Relaxed structures from a DFT study of these cases:
- an O vacancy with added H near the interface of orthorhombic Hf0.5Zr0.5O2(100) on amorphous Al2O3
- an O vacancy near the interface of orthorhombic Hf0.5Zr0.5O2(100) on amorphous Al2O3

They can include metastable forms and reference structures, such as a clean host or a free molecule. Learned potentials proposed many of the starting structures, and made any amorphous part.

A periodic cell (Al54HHf25O180Zr25, charge +2, net moment 1 μB), relaxed in r2SCAN:
285
Lattice="11.3069 0 0 0.0483 11.343 0 0 0 24.4208" pbc="T T T"
O 6.196 1.578 0.092
O 7.099 3.958 0.068
O 8.611 6.123 0.15
O 3.61 8.179 0.101
O 7.487 8.715 0.115
O 4.484 10.759 0.084
O 1.385 3.406 0.171
O 4.682 4.476 0.216
O 10.065 10.09 0.363
O 8.939 2.165 0.454
O 11.117 6.453 0.514
O 1.806 10.985 0.516
Zr 6.417 11.078 0.932
Zr 4.132 6.381 1.041
Zr 1.905 1.643 1.136
Zr 8.858 4.258 1.139
Zr 11.088 8.334 1.216
Hf 5.533 3.03 1.446
Hf 1.065 5.066 1.409
Hf 3.241 9.726 1.449
Hf 9.86 0.618 1.527
Hf 7.531 7.216 1.488
O 3.782 1.807 1.8
O 8.166 10.94 1.961
O 10.644 4.022 2.058
O 1.538 8.587 2.057
O 5.917 6.167 2.223
O 9.433 7.916 2.408
O 0.4 1.129 2.487
O 2.788 5.631 2.523
O 5.079 10.202 2.462
O 7.302 3.403 2.561
O 6.062 1.202 2.691
O 3.855 7.99 2.723
O 1.624 3.385 2.776
O 8.36 5.668 2.781
O 10.577 10.256 2.829
O 0.367 6.387 3.102
O 7.088 8.534 3.103
O 2.635 10.933 3.112
O 9.382 1.755 3.198
O 4.869 3.926 3.212
Zr 4.342 0.636 3.702
Zr 8.799 9.658 3.683
Zr 11.136 2.887 3.762
Zr 6.58 5.123 3.845
Zr 2.107 7.418 3.772
Hf 7.545 1.841 4.051
Hf 3.062 4.08 4.095
Hf 9.868 6.372 4.051
Hf 5.317 8.649 4.069
Hf 0.795 10.892 4.07
O 3.158 2.014 4.615
O 9.989 4.338 4.646
O 0.939 8.854 4.639
O 7.707 11.111 4.613
O 5.428 6.607 4.692
O 0.14 1.271 5.12
O 2.402 5.817 5.13
O 9.208 8.095 5.086
O 4.677 10.383 5.112
O 6.928 3.528 5.185
O 5.789 1.301 5.354
O 1.292 3.549 5.397
O 8.08 5.834 5.369
O 3.544 8.117 5.378
O 10.351 10.369 5.402
O 8.838 2.022 5.812
O 4.333 4.285 5.837
O 11.111 6.561 5.811
O 6.613 8.843 5.8
O 2.071 11.07 5.829
Zr 1.938 1.78 6.379
Zr 8.745 4.084 6.378
Zr 4.224 6.354 6.392
Zr 11.004 8.629 6.368
Zr 6.508 10.898 6.357
Hf 9.98 0.614 6.686
Hf 5.495 2.872 6.716
Hf 0.955 5.144 6.699
Hf 7.763 7.423 6.69
Hf 3.247 9.689 6.714
O 3.779 1.719 7.277
O 10.572 3.984 7.289
O 6.082 6.261 7.25
O 1.529 8.556 7.295
O 8.328 10.806 7.283
O 0.443 1.108 7.734
O 2.721 5.643 7.72
O 7.266 3.404 7.764
O 9.526 7.948 7.768
O 5.041 10.191 7.775
O 6.151 1.148 8.013
O 1.589 3.379 8.039
O 8.461 5.673 7.982
O 3.886 7.94 8.013
O 10.672 10.191 8.002
O 9.396 1.757 8.467
O 4.902 3.982 8.479
O 0.367 6.278 8.468
O 7.174 8.516 8.457
O 2.676 10.805 8.489
Zr 4.38 0.591 8.997
Zr 11.07 2.885 9.029
Zr 6.655 5.138 8.983
Zr 2.094 7.385 8.997
Zr 8.874 9.707 9.027
Hf 3.076 4.005 9.292
Hf 9.869 6.392 9.347
Hf 5.378 8.598 9.345
Hf 0.812 10.853 9.27
Hf 7.602 1.863 9.386
O 5.402 6.535 9.818
O 3.18 1.984 9.893
O 0.962 8.838 9.947
O 7.715 11.158 9.917
O 10.008 4.369 9.976
O 0.172 1.219 10.308
O 2.453 5.717 10.254
O 7.024 3.584 10.364
O 9.29 8.114 10.441
O 4.72 10.341 10.441
O 8.044 5.892 10.564
O 10.315 10.442 10.607
O 5.757 1.343 10.697
O 1.295 3.549 10.741
O 3.55 8.06 10.696
O 6.702 8.859 11.028
O 8.898 2.026 11.15
O 4.378 4.166 11.204
O 11.182 6.631 11.208
O 2.089 10.978 11.193
Zr 1.864 1.648 11.48
Zr 4.198 6.173 11.504
Zr 11.05 8.776 11.638
Zr 6.568 10.854 11.626
Zr 8.65 4.154 11.659
Hf 0.921 5.152 11.956
Hf 7.845 7.424 11.96
Hf 3.352 9.607 11.956
Hf 10.037 0.648 12.147
Hf 5.353 2.674 12.2
O 5.809 6.809 12.456
O 10.527 4.184 12.648
O 3.434 1.956 12.725
O 8.463 10.723 12.676
O 2.541 6.127 12.762
O 0.422 1.673 12.934
O 1.55 8.629 12.851
O 7.108 3.295 12.979
O 8.267 5.711 13.121
O 9.609 8.085 13.121
O 11.094 10.365 13.108
O 5.983 0.72 13.217
O 7.256 8.44 13.721
O 3.931 8.314 13.751
O 9.468 1.986 13.882
Al 10.997 3.013 13.935
O 1.455 3.918 13.946
O 2.883 10.621 13.982
Al 2.172 7.272 14.105
Al 5.687 7.643 14.065
Al 8.675 9.545 14.052
H 2.867 0.232 14.241
Al 2.917 2.864 14.165
O 4.426 3.752 14.181
Al 1.137 9.921 14.213
Al 7.945 2.668 14.376
O 0.347 6.41 14.424
Al 10.163 7.346 14.714
Al 7.725 5.632 14.797
Al 6.364 0.261 14.875
O 5.967 5.989 14.854
Al 4.473 5.117 15.246
Al 4.135 9.641 15.167
O 2.396 1.744 15.305
O 2.818 5.906 15.333
O 1.597 8.47 15.341
O 7.798 10.538 15.273
O 8.168 4.059 15.439
Al 1 5.025 15.405
O 10.055 9.034 15.368
O 6.961 1.767 15.467
O 10.869 3.873 15.589
O 5.421 8.44 15.63
O 8.908 6.602 15.714
O 0.738 10.947 15.651
O 5.011 11.144 15.759
Al 1.605 0.869 16.524
O 3.213 9.859 16.646
Al 10.989 9.925 16.605
Al 9.441 3.906 16.701
O 4.422 4.844 16.992
Al 8.204 10.271 16.977
Al 2.159 8.591 17.055
Al 7.341 1.958 17.166
O 1.207 5.25 17.219
Al 6.171 8.109 17.17
O 9.092 2.256 17.291
O 7.898 8.597 17.395
O 9.8 10.862 17.442
O 6.679 6.401 17.471
Al 4.336 10.985 17.519
Al 2.949 5.655 17.566
O 7.259 0.266 17.717
Al 8.589 6.844 17.705
O 2.784 0.661 17.828
O 0.438 1.386 17.752
O 3.124 7.369 17.813
O 6.459 3.2 17.853
Al 5.939 4.817 17.937
O 0.686 9.171 17.852
O 9.064 5.047 17.984
O 5.367 9.43 17.989
Al 10.083 1.122 18.304
O 10.346 7.151 18.253
Al 0.223 5.852 18.602
O 5.051 0.333 19.001
Al 1.635 1.105 19.167
Al 11.332 8.329 19.337
Al 6.877 0.126 19.44
O 3.12 5.352 19.355
O 1.224 7.009 19.485
O 1.689 2.86 19.734
O 5.847 4.91 19.693
O 8.003 6.779 19.721
Al 5.013 9.22 19.674
O 10.214 2.163 19.786
O 10.879 4.763 19.813
Al 3.067 7.247 19.815
O 8.836 0.216 19.895
O 5.022 7.474 19.87
O 3.23 9.201 19.869
Al 9.064 5.133 19.989
O 0.513 11.196 19.954
O 9.808 8.902 20.145
O 8.113 3.715 20.315
Al 3.065 3.877 20.278
Al 6.322 6.43 20.35
O 6.834 1.626 20.362
O 4.455 2.828 20.356
Al 0.107 3.223 20.43
O 6.441 10.049 20.363
O 2.743 0.549 20.495
Al 4.42 1.08 20.453
Al 6.277 3.364 20.517
Al 8.616 2.002 20.625
Al 2.044 10.251 20.748
Al 10.247 10.593 20.651
O 0.81 8.951 20.973
Al 8.901 7.695 21.165
O 9.315 5.991 21.591
O 3.034 7.179 21.802
O 4.986 0.301 21.964
O 2.52 4.302 21.953
O 7.729 8.703 22.044
O 0.232 2.765 22.13
O 6.414 6.245 22.085
Al 6.314 10.321 22.111
O 6.249 3.498 22.31
O 8.755 2.056 22.387
O 0.462 6.361 22.439
Al 0.266 8.117 22.414
O 2.763 10.113 22.419
O 10.281 10.588 22.398
O 5.281 8.903 22.523
Al 2.12 5.908 22.647
Al 3.579 8.57 22.801
Al 1.8 2.989 22.931
O 9.862 8.001 22.906
Al 3.634 0.145 23.116
Al 6.567 7.784 23.106
Al 10.057 6.002 23.304
O 2.735 1.607 23.397
Al 7.328 2.469 23.428
Al 10.192 2.469 23.406
Al 6.05 4.967 23.409
Al 8.835 9.593 23.401
O 7.439 10.891 23.371
O 10.032 4.222 23.776
O 0.812 8.947 23.828
Al 0.243 10.689 23.809
O 11.141 1.105 24.233
O 5.911 6.687 24.333
O 2.403 5.84 24.375

A periodic cell (Al54HHf25O180Zr25, charge +2, net moment 1 μB), relaxed in r2SCAN:
285
Lattice="11.3069 0 0 0.0483 11.343 0 0 0 24.4208" pbc="T T T"
O 6.201 1.576 0.102
O 7.096 3.958 0.083
O 8.608 6.128 0.144
O 3.609 8.177 0.1
O 7.486 8.713 0.115
O 4.483 10.754 0.089
O 1.387 3.405 0.177
O 4.68 4.472 0.22
O 10.064 10.091 0.362
O 8.936 2.17 0.456
O 11.116 6.452 0.51
O 1.808 10.986 0.511
Zr 6.416 11.073 0.935
Zr 4.13 6.379 1.043
Zr 1.903 1.642 1.142
Zr 8.859 4.265 1.14
Zr 11.084 8.331 1.211
Hf 1.063 5.066 1.413
Hf 9.856 0.62 1.533
Hf 5.533 3.029 1.454
Hf 7.529 7.216 1.49
Hf 3.238 9.722 1.45
O 3.781 1.807 1.804
O 8.163 10.94 1.96
O 10.64 4.02 2.062
O 1.533 8.585 2.053
O 5.916 6.165 2.226
O 9.432 7.917 2.406
O 0.396 1.13 2.491
O 2.786 5.629 2.524
O 5.075 10.201 2.464
O 7.301 3.403 2.575
O 6.057 1.203 2.705
O 3.852 7.987 2.716
O 1.62 3.384 2.782
O 8.359 5.669 2.78
O 10.57 10.261 2.831
O 0.363 6.383 3.1
O 7.085 8.535 3.097
O 2.628 10.935 3.109
O 9.375 1.752 3.207
O 4.867 3.926 3.218
Zr 4.336 0.636 3.707
Zr 8.794 9.658 3.684
Zr 11.13 2.887 3.771
Zr 6.58 5.119 3.849
Zr 2.101 7.418 3.769
Hf 7.54 1.841 4.067
Hf 3.059 4.077 4.1
Hf 9.866 6.367 4.054
Hf 5.312 8.649 4.063
Hf 0.788 10.897 4.073
O 3.155 2.012 4.621
O 0.929 8.856 4.632
O 7.701 11.11 4.613
O 9.984 4.335 4.659
O 5.426 6.605 4.693
O 0.131 1.273 5.128
O 2.397 5.815 5.127
O 9.201 8.092 5.082
O 4.67 10.382 5.105
O 6.919 3.53 5.208
O 5.79 1.297 5.38
O 1.287 3.546 5.4
O 8.076 5.83 5.37
O 3.533 8.12 5.359
O 10.342 10.371 5.406
O 8.827 2.023 5.828
O 4.326 4.276 5.845
O 11.108 6.561 5.808
O 6.608 8.842 5.791
O 2.064 11.076 5.825
Zr 1.937 1.782 6.387
Zr 8.729 4.083 6.399
Zr 4.216 6.353 6.38
Zr 10.995 8.63 6.365
Zr 6.504 10.889 6.363
Hf 9.97 0.615 6.697
Hf 5.488 2.87 6.744
Hf 0.941 5.137 6.7
Hf 7.759 7.419 6.686
Hf 3.243 9.693 6.698
O 3.774 1.708 7.288
O 10.563 3.974 7.301
O 6.073 6.263 7.254
O 1.519 8.572 7.284
O 8.318 10.811 7.286
O 0.436 1.107 7.744
O 2.71 5.645 7.713
O 7.264 3.398 7.809
O 9.52 7.946 7.76
O 5.028 10.193 7.758
O 1.593 3.372 8.039
O 8.441 5.675 7.986
O 3.883 7.938 7.966
O 10.661 10.193 8.008
O 6.131 1.152 8.073
O 7.169 8.524 8.434
O 9.382 1.739 8.494
O 4.889 3.998 8.48
O 0.354 6.277 8.458
O 2.667 10.81 8.487
Zr 4.366 0.576 9.022
Zr 11.079 2.861 9.034
Zr 6.614 5.159 9
Zr 2.089 7.393 8.974
Zr 8.874 9.697 9.026
Hf 3.063 4.056 9.3
Hf 9.863 6.389 9.343
Hf 5.366 8.584 9.305
Hf 0.807 10.838 9.281
Hf 7.593 1.849 9.433
O 5.37 6.555 9.816
O 3.258 2.022 9.936
O 0.929 8.829 9.937
O 7.7 11.138 9.925
O 10.029 4.357 9.993
O 2.408 5.752 10.241
O 0.191 1.198 10.331
O 6.916 3.571 10.43
O 9.271 8.11 10.426
O 4.734 10.318 10.422
O 8.053 5.854 10.552
O 3.508 8.08 10.601
O 10.292 10.436 10.634
O 1.305 3.506 10.7
O 5.785 1.295 10.848
O 6.718 8.831 10.996
O 8.907 2.027 11.159
O 4.32 4.295 11.182
O 11.105 6.623 11.211
O 2.123 10.973 11.176
Zr 1.912 1.625 11.493
Zr 4.122 6.338 11.589
Zr 6.59 10.755 11.628
Zr 8.653 4.135 11.663
Zr 11.05 8.761 11.65
Hf 0.848 5.094 11.886
Hf 7.862 7.378 11.952
Hf 3.366 9.577 11.968
Hf 5.344 2.884 12.079
Hf 10.08 0.645 12.168
O 5.943 6.679 12.38
O 3.504 1.955 12.744
O 10.485 4.137 12.654
O 2.392 6.024 12.716
O 8.435 10.785 12.746
O 1.54 8.588 12.807
O 0.465 1.668 12.939
O 7.118 3.215 12.989
O 8.305 5.686 13.132
O 9.593 8.106 13.149
O 11.165 10.381 13.102
O 3.943 7.843 13.343
O 5.768 0.45 13.422
H 4.792 0.498 13.455
O 7.21 8.473 13.672
O 9.512 1.956 13.913
Al 11.032 3.004 13.949
O 1.417 3.936 13.864
O 3.086 10.422 13.902
Al 2.179 7.215 14.045
Al 5.652 7.618 13.956
Al 2.922 2.923 14.144
O 4.445 3.822 14.086
Al 8.659 9.532 14.062
Al 1.301 9.962 14.162
Al 7.995 2.661 14.386
O 0.352 6.453 14.508
Al 7.732 5.642 14.799
Al 10.174 7.376 14.751
O 5.976 6.034 14.857
Al 6.396 0.199 15.084
Al 4.482 5.132 15.227
O 2.813 5.858 15.301
O 1.805 8.49 15.288
Al 4.045 9.842 15.298
O 7.797 10.467 15.34
O 8.172 4.064 15.441
Al 1.02 5.011 15.397
O 10.087 9.072 15.376
O 7.025 1.739 15.471
O 2.331 2.135 15.499
O 5.25 8.51 15.493
O 10.873 3.883 15.59
O 0.859 10.999 15.612
O 8.889 6.634 15.716
O 4.988 11.255 15.925
Al 1.65 0.983 16.527
Al 11.053 10.007 16.554
Al 9.452 3.921 16.703
O 3.163 9.946 16.789
O 4.43 4.839 16.97
Al 2.184 8.577 17.047
Al 8.252 10.248 17.037
Al 6.111 8.128 17.059
Al 7.371 1.97 17.185
O 1.214 5.255 17.22
O 9.112 2.273 17.314
O 6.633 6.429 17.442
O 7.857 8.585 17.371
O 9.84 10.881 17.436
Al 2.956 5.637 17.559
Al 4.303 11.051 17.627
O 7.278 0.265 17.726
Al 8.555 6.855 17.709
O 0.442 1.383 17.765
O 6.455 3.203 17.831
O 3.162 7.357 17.791
O 0.678 9.146 17.791
O 2.815 0.787 17.862
Al 5.938 4.824 17.924
O 9.021 5.056 17.978
O 5.366 9.428 17.963
Al 10.098 1.131 18.328
O 10.328 7.141 18.262
Al 0.235 5.865 18.592
O 5.07 0.328 19.066
Al 1.634 1.133 19.184
Al 11.326 8.34 19.304
O 3.128 5.355 19.354
Al 6.897 0.131 19.461
O 1.239 7.033 19.455
O 5.86 4.909 19.682
O 7.992 6.79 19.71
Al 5.037 9.21 19.656
O 10.23 2.172 19.808
O 1.691 2.879 19.756
O 10.877 4.774 19.794
Al 3.079 7.251 19.807
O 8.856 0.225 19.886
O 5.016 7.471 19.884
O 3.246 9.213 19.856
O 0.522 11.197 19.946
Al 9.064 5.146 19.972
O 9.805 8.914 20.128
O 8.124 3.724 20.318
Al 3.075 3.886 20.286
Al 6.319 6.43 20.349
O 6.857 1.636 20.369
O 4.465 2.837 20.376
Al 0.112 3.249 20.445
O 6.464 10.036 20.361
O 2.741 0.558 20.513
Al 4.417 1.092 20.495
Al 6.29 3.371 20.527
Al 8.631 2.017 20.636
Al 2.053 10.25 20.744
Al 10.263 10.594 20.652
O 0.806 8.957 20.957
Al 8.903 7.704 21.153
O 9.317 6.001 21.577
O 3.028 7.185 21.799
O 4.993 0.296 21.982
O 2.531 4.31 21.962
O 7.732 8.7 22.046
O 0.238 2.783 22.142
O 6.415 6.238 22.084
Al 6.32 10.311 22.113
O 6.264 3.496 22.321
O 8.764 2.058 22.395
O 0.463 6.362 22.432
Al 0.27 8.12 22.404
O 2.768 10.108 22.416
O 10.285 10.592 22.397
O 5.286 8.897 22.527
Al 2.121 5.915 22.65
Al 3.584 8.568 22.8
Al 1.811 2.996 22.938
O 9.866 8.005 22.898
Al 3.631 0.139 23.126
Al 6.572 7.777 23.107
Al 10.056 6.008 23.297
O 2.741 1.609 23.399
Al 7.342 2.466 23.445
Al 10.2 2.476 23.413
Al 6.051 4.964 23.417
Al 8.837 9.592 23.403
O 7.442 10.889 23.37
O 10.029 4.229 23.777
O 0.811 8.948 23.822
Al 0.242 10.691 23.81
O 11.14 1.108 24.239
O 5.91 6.683 24.334
O 2.4 5.841 24.378

A periodic cell (Al54HHf25O180Zr25, charge +2, net moment 1 μB), relaxed in r2SCAN:
285
Lattice="11.3069 0 0 0.0483 11.343 0 0 0 24.4208" pbc="T T T"
O 6.199 1.573 0.097
O 7.1 3.954 0.08
O 8.611 6.12 0.148
O 3.617 8.174 0.103
O 7.496 8.7 0.107
O 4.487 10.752 0.086
O 1.392 3.396 0.179
O 4.682 4.468 0.213
O 10.07 10.081 0.368
O 8.932 2.162 0.45
O 11.117 6.445 0.51
O 1.804 10.978 0.52
Zr 6.416 11.076 0.934
Zr 4.135 6.375 1.041
Zr 1.905 1.632 1.144
Zr 8.859 4.261 1.143
Zr 11.088 8.32 1.218
Hf 1.067 5.061 1.413
Hf 9.859 0.614 1.533
Hf 5.535 3.029 1.45
Hf 7.532 7.215 1.49
Hf 3.241 9.722 1.451
O 3.782 1.805 1.805
O 8.164 10.936 1.959
O 10.643 4.017 2.058
O 1.537 8.587 2.056
O 5.917 6.165 2.219
O 9.431 7.918 2.41
O 0.398 1.13 2.493
O 2.786 5.632 2.524
O 5.076 10.206 2.467
O 7.302 3.405 2.567
O 6.061 1.204 2.695
O 3.855 7.991 2.721
O 1.621 3.387 2.783
O 8.36 5.67 2.783
O 10.569 10.265 2.838
O 0.361 6.392 3.096
O 7.083 8.535 3.1
O 2.631 10.936 3.112
O 9.377 1.756 3.199
O 4.866 3.929 3.212
Zr 4.338 0.642 3.705
Zr 8.793 9.66 3.687
Zr 11.131 2.89 3.77
Zr 6.577 5.126 3.848
Zr 2.103 7.424 3.771
Hf 7.542 1.846 4.057
Hf 3.058 4.084 4.098
Hf 9.866 6.376 4.057
Hf 5.312 8.657 4.069
Hf 0.791 10.898 4.078
O 3.156 2.019 4.622
O 0.927 8.858 4.636
O 7.701 11.115 4.614
O 9.983 4.342 4.651
O 5.424 6.614 4.687
O 0.133 1.277 5.127
O 2.395 5.823 5.125
O 9.2 8.099 5.087
O 4.673 10.391 5.117
O 6.922 3.535 5.188
O 5.785 1.308 5.357
O 1.287 3.554 5.4
O 8.074 5.84 5.376
O 3.533 8.13 5.367
O 10.347 10.375 5.412
O 8.831 2.029 5.817
O 4.328 4.292 5.838
O 11.108 6.569 5.81
O 6.604 8.849 5.803
O 2.066 11.078 5.833
Zr 1.936 1.788 6.386
Zr 8.73 4.091 6.39
Zr 4.215 6.368 6.383
Zr 10.997 8.634 6.371
Zr 6.5 10.905 6.36
Hf 9.973 0.622 6.696
Hf 5.483 2.881 6.72
Hf 0.95 5.149 6.7
Hf 7.751 7.428 6.694
Hf 3.248 9.7 6.717
O 6.069 6.27 7.248
O 3.776 1.715 7.286
O 10.565 3.995 7.294
O 1.522 8.579 7.292
O 8.316 10.812 7.284
O 0.44 1.112 7.741
O 2.716 5.658 7.708
O 7.247 3.418 7.766
O 9.512 7.957 7.766
O 5.039 10.202 7.789
O 6.147 1.156 8.016
O 1.597 3.388 8.036
O 8.439 5.68 7.997
O 3.892 7.953 7.983
O 10.65 10.2 8.014
O 9.384 1.778 8.47
O 4.89 3.988 8.486
O 0.355 6.284 8.466
O 7.158 8.52 8.469
O 2.675 10.802 8.506
Zr 4.387 0.591 9.011
Zr 11.077 2.895 9.021
Zr 6.606 5.179 9.001
Zr 2.107 7.381 8.977
Zr 8.853 9.715 9.033
Hf 3.078 4.018 9.32
Hf 9.855 6.412 9.341
Hf 0.807 10.829 9.273
Hf 7.578 1.898 9.375
Hf 5.356 8.598 9.362
O 5.345 6.554 9.826
O 3.194 1.98 9.913
O 0.914 8.8 9.927
O 7.728 11.185 9.921
O 10.041 4.399 10.005
O 2.426 5.725 10.232
O 0.148 1.208 10.303
O 7.011 3.621 10.353
O 9.262 8.138 10.443
O 4.708 10.357 10.484
O 8.036 5.933 10.57
O 3.493 8.077 10.636
O 10.346 10.429 10.643
O 5.757 1.371 10.713
O 1.281 3.496 10.696
O 8.883 2.078 11.132
O 6.696 8.873 11.051
O 4.334 4.207 11.243
O 11.079 6.637 11.23
O 2.03 10.928 11.208
Zr 1.881 1.599 11.478
Zr 4.089 6.273 11.59
Zr 11.051 8.726 11.62
Zr 6.575 10.879 11.628
Zr 8.601 4.201 11.655
Hf 0.794 5.061 11.886
Hf 10.046 0.73 12.034
Hf 7.833 7.438 11.974
Hf 3.349 9.585 12.01
Hf 5.298 2.723 12.225
O 5.899 6.674 12.387
O 8.507 10.793 12.634
O 10.433 4.132 12.664
O 2.329 6.012 12.702
O 3.402 1.923 12.754
O 0.423 1.651 12.908
O 1.446 8.601 12.855
O 7.097 3.306 12.981
O 8.297 5.75 13.149
O 5.996 0.699 13.228
O 9.541 8.182 13.205
O 10.985 10.384 13.288
O 3.85 7.799 13.363
O 7.024 8.378 13.749
O 1.368 3.917 13.835
O 9.482 1.936 13.881
Al 10.993 2.981 13.942
O 3.009 10.387 13.918
Al 5.501 7.481 13.992
Al 9.346 9.904 13.986
Al 2.847 2.878 14.147
O 4.41 3.704 14.144
Al 2.123 7.175 14.066
Al 1.267 9.912 14.24
Al 7.973 2.663 14.35
O 0.309 6.423 14.523
H 7.286 8.973 14.475
Al 6.453 0.213 14.845
Al 7.699 5.623 14.803
Al 10.134 7.363 14.771
O 5.917 5.926 14.861
Al 4.091 9.837 15.229
O 7.936 10.42 15.162
Al 4.436 5.024 15.264
O 2.786 5.79 15.29
O 1.785 8.438 15.334
O 8.171 4.05 15.429
Al 0.996 4.971 15.404
O 10.24 9.044 15.444
O 7.074 1.694 15.451
O 2.228 2.192 15.542
O 5.188 8.411 15.522
O 10.853 3.847 15.593
O 8.845 6.633 15.726
O 0.872 10.983 15.664
O 5.124 11.176 15.826
Al 1.65 0.976 16.551
Al 9.435 3.89 16.706
O 3.213 9.955 16.729
Al 11.13 9.986 16.665
Al 8.267 10.22 16.934
O 4.4 4.788 17.006
Al 6.073 8.086 17.079
Al 2.254 8.58 17.059
Al 7.371 1.919 17.157
O 1.203 5.227 17.229
O 9.112 2.244 17.325
O 7.827 8.574 17.308
O 6.623 6.396 17.444
O 9.841 10.844 17.432
Al 2.939 5.607 17.592
Al 4.369 11.044 17.563
O 7.306 0.209 17.684
Al 8.553 6.846 17.695
O 2.851 0.772 17.844
O 0.446 1.322 17.803
O 6.471 3.177 17.79
O 3.185 7.327 17.804
Al 5.933 4.787 17.922
O 0.776 9.154 17.877
O 9.044 5.05 17.973
O 5.358 9.41 17.966
O 10.34 7.157 18.243
Al 10.085 1.101 18.343
Al 0.215 5.851 18.583
O 5.113 0.342 19.012
Al 1.666 1.103 19.191
Al 0.051 8.313 19.333
Al 6.928 0.101 19.425
O 3.138 5.333 19.379
O 1.244 6.988 19.466
O 5.876 4.881 19.679
O 8.003 6.783 19.698
Al 5.039 9.186 19.659
O 10.238 2.159 19.812
O 1.707 2.851 19.765
O 10.88 4.758 19.796
Al 3.087 7.223 19.823
O 8.883 0.207 19.868
O 5.032 7.448 19.881
O 3.254 9.179 19.869
Al 9.071 5.131 19.973
O 0.551 11.183 19.991
O 9.829 8.899 20.137
O 6.877 1.611 20.345
O 8.131 3.711 20.318
Al 3.089 3.859 20.299
Al 6.334 6.406 20.341
O 6.465 10.028 20.347
O 4.483 2.815 20.374
Al 0.123 3.232 20.441
O 2.787 0.522 20.493
Al 4.458 1.067 20.462
Al 6.303 3.349 20.532
Al 8.642 2.005 20.633
Al 10.281 10.579 20.661
Al 2.068 10.228 20.751
O 0.829 8.925 20.973
Al 8.912 7.695 21.152
O 9.32 5.993 21.574
O 3.043 7.166 21.808
O 5.015 0.285 21.968
O 2.543 4.292 21.97
O 7.74 8.698 22.038
O 0.243 2.774 22.142
O 6.432 6.225 22.078
Al 6.338 10.298 22.103
O 6.275 3.48 22.32
O 8.77 2.043 22.392
O 0.468 6.345 22.437
Al 0.277 8.103 22.418
O 2.78 10.099 22.422
O 10.288 10.576 22.404
O 5.296 8.888 22.52
Al 2.128 5.898 22.653
Al 3.596 8.557 22.802
Al 1.814 2.981 22.941
O 9.87 7.991 22.901
Al 3.651 0.136 23.11
Al 6.581 7.767 23.1
Al 10.057 5.997 23.298
O 2.744 1.594 23.396
Al 10.203 2.468 23.411
Al 6.057 4.955 23.412
Al 8.844 9.584 23.406
O 7.449 10.881 23.372
Al 7.355 2.456 23.451
O 10.027 4.219 23.775
O 0.816 8.938 23.831
Al 0.247 10.681 23.817
O 11.141 1.1 24.24
O 5.911 6.675 24.324
O 2.403 5.835 24.381
